Compound; Functional; C-O distance in the transition state (breaking bond) [Å]; Magnitude of the transition state's imaginary frequency (rigid slab) [cm-1]; Net Bader charge on the adsorbate in the transition state [e]; Zero-point correction to the forward barrier [eV]
CHCHCCHCHCHCO(ads) → CHCHCCHCHCHC(ads) + O(ads) on the Rh(100) surface; rev-vdW-DF2; 2.22; 252; -1.24; -0.06